Calculated properties

Calculations on CsLiSnCl6 [P312] with HSE yield a theoretical minimum vertical gap between the valence and conduction bands of 4.52 eV, a theoretical energy gap including spin-orbit interaction of 4.46 eV and a theoretical min. direct gap (incl. SOC) of 4.49 eV.

Calculations on monoclinic Ba3Au3Zn8 [No. 12] with r²SCAN yield a formation enthalpy of -0.4 eV atom⁻¹.

Calculations on monoclinic TlPuBr5 [No. 15] with r²SCAN+rVV10 yield a Pu-site μ_spin magnitude (incl. SOC) of 3.81 Bohr magnetons and a total spin moment (SOC included) of 3.86 μB per formula unit.

With r²SCAN+rVV10, we obtain for Tc3Te4Cl [P-1] a formation enthalpy of -0.5 eV atom⁻¹.

With r²SCAN shifted to the HSE06 gap, we obtain for Th2AmO6 [P-3m1] an index of refraction at 589 nm for light polarized perpendicular to the c-axis of 2.17 and a c-axis refractive index at 589 nm of 2.21.

Calculations on CaBi2FeO6 [R3] with r²SCAN+U yield a convex hull distance ΔE_hull of 86 meV per atom, a theoretical density of 7.26 g/cm^3 and a formation enthalpy with spin-orbit coupling of -1.640 eV atom⁻¹.

Calculations on triclinic KNaCuBr4 [No. 2] with r²SCAN+rVV10 yield a formation enthalpy of -1.2 eV atom⁻¹.

Calculations on trigonal BaRu2O6 [No. 162] with r²SCAN yield an electron effective mass m* of 8.00 m_e.

With r²SCAN, we obtain for Mg8PtSi2 [C2/m] a free-carrier plasma energy without interband screening of 3.45 eV, a minimum unscreened plasma energy over polarizations of 3.02 eV, a lowest plasmon energy of 13.28 eV, an absorptance averaged over the solar spectrum in the opaque limit of 39 %, a daylight transmittance of a 10 nm film of 13 % and a width of the hyperbolic frequency range of 0.00 eV.

Calculations on tetragonal La2PdAu3Ge4 [No. 115] with r²SCAN yield a reflectance at 450 nm of 50 %, a reflectance at 550 nm of 53 %, a reflectance at 633 nm of 53 % and a reflectance at 650 nm of 53 %.

With r²SCAN+U, we obtain for Ca2FeTaO6 [P21/c] an elastic modulus c44 of 111 GPa, an elastic modulus c55 of 95.2 GPa, an elastic modulus c66 of 89.1 GPa, an elastic modulus c15 of 3.6 GPa, an elastic modulus c25 of 0.5 GPa and an elastic modulus c35 of 0.9 GPa.

With r²SCAN, we obtain for AgMnSnSe4 [Imma] an Ag-4d N(EF) per eV per Ag atom of 0.099, a Mn-3d N(EF) per eV per Mn atom of 0.47, a Sn-5s N(EF) per eV per Sn atom of 0.070, a Sn-5p N(EF) per eV per Sn atom of 0.026 and a Se-4p N(EF) per eV per Se atom of 0.37.